Simulation summary

r2SCAN+D3(BJ) run on Ta2Mo2S3Se5 (space group Cm) finished: lattice parameter a = 26.02 Å, b-axis lattice constant = 3.329 Å, c = 5.779 Å, mass per unit volume = 7.099 g cm⁻³, mean distance to the closest neighbouring atom = 2.481 Å, lattice parameter β (conventional cell) = 102.5 deg
WC run on ZrAu3 (space group Pmmn) finished: DOS within ~0.2 eV of E_F = 0.485 states/eV per atom
DFT (LDA) run on In3Se4 (space group R-3m), Pt substituting for In (6-fold site), 1 in 12 finished: DOS within ~0.4 eV of E_F = 0.157 states/eV per atom
hybrid DFT (HSE06) run on CrNi7 (space group P-6m2), gold-for-nickel substitution (Au(Ni)) (site 3 of 3), substituted fraction x = 1/21 (remark: doubtful: the cell isn't fully relaxed) finished: DOS within ~0.4 eV of E_F = 0.292 states/eV per atom, spin polarisation of the electronic states near the Fermi level = -2.61 %, net spin magnetisation per cell = 30.26 Bohr magnetons, largest on-site spin moment = 3.627 Bohr magnetons